{"compound": "Cu2TlSe2", "space_group": "#139", "system": "+1.5% uniaxial strain along [100]", "method": "DFT (PBEsol)", "density of states N(E) averaged over approximately EF ± 0.2 eV [states/eV per atom]": 0.468, "energy difference ΔE with respect to the unstrained lattice [meV/atom]": 0.709, "σ_uniaxial (tensile > 0) [GPa]": 0.837}
{"compound": "TiNbRu4Al2", "space_group": "#123", "system": "-2% biaxial strain in the (001) plane", "method": "WC", "density of states N(E) averaged over approximately EF ± 0.2 eV [states/eV per atom]": 0.580}
{"compound": "AuNiPdGe", "space_group": "#156", "system": "on the lattice of AuNiPdSn", "method": "DFT (LDA)", "remark": "doubtful", "density of states N(E) averaged over approximately EF ± 0.2 eV [states/eV per atom]": 0.535, "average band velocity magnitude at EF [10⁵ m/s]": 4.047}
{"compound": "Pb2TiTaO6", "space_group": "#87", "method": "DFT (PBEsol)", "density of states N(E) averaged over approximately EF ± 0.2 eV [states/eV per atom]": 0.294}
{"compound": "face-centered cubic Nb", "method": "DFT (r2SCAN)", "density of states N(E) averaged over approximately EF ± 0.2 eV [states/eV per atom]": 1.352, "average band velocity magnitude at EF [10⁵ m/s]": 5.359}
{"compound": "Pt2GeSi", "space_group": "Pmma", "method": "DFT (PBE)", "remark": "doubtful", "density of states N(E) averaged over approximately EF ± 0.2 eV [states/eV per atom]": 0.184}
{"compound": "MoGeSi", "space_group": "#107", "system": "+4.5% uniaxial strain along [110]", "method": "rSCAN", "remark": "doubtful", "density of states N(E) averaged over approximately EF ± 0.2 eV [states/eV per atom]": 0.092}
{"compound": "Li7Mg", "space_group": "#187", "system": "+2.4% biaxial strain in the (0001) plane", "method": "DFT (PBEsol)", "density of states N(E) averaged over approximately EF ± 0.2 eV [states/eV per atom]": 0.491}